DFT results

1. Ta₃GaSi₅ [C2]: DFT (r2SCAN) formation energy -0.42 eV/atom
2. Ag15Ge2P15N32 [P2]: r2SCANh formation energy -0.15 eV/atom
3. Cs3BC7 [R-3m]: r2SCAN+rVV10 formation energy -0.11 eV/atom
4. AgMg₂₃W₇TcO₄₈ [P1]: r2SCANh formation energy -2.58 eV/atom
5. Ti₂Sn [P6₃/mmc]: DFT (r2SCAN) formation energy -0.37 eV/atom
6. (SF₆)(F₂) [C2/c]: r2SCAN+rVV10 formation energy -1.54 eV/atom
7. Ta₃Au₂N₂ [P6₃/mmc]: DFT (r2SCAN) formation energy -0.76 eV/atom
8. Ag3CuIn2(SO4)6 [P-1]: r2SCANh formation energy -1.34 eV/atom
9. CuTaWO6 [P-421m]: r2SCAN+U formation energy -2.27 eV/atom
10. V₅S₈ [P3m1]: DFT (r2SCAN) formation energy -1.17 eV/atom
11. ScAsSe [P4/nmm]: DFT (r2SCAN) formation energy -1.39 eV/atom
12. ScAu₃ [I4/mmm]: DFT (r2SCAN) formation energy -0.64 eV/atom